Computed values

amorphous InGaZnO4 cooled from the melt at 270 K/ps, O atom (bonded to 3 In at 2.01 to 2.08 Å), defect-free, quenched sample 2; r²SCAN with semicore states (remark: such values missed their lab check; a learned potential made the glass); C_Q(¹⁷O) 5.60 MHz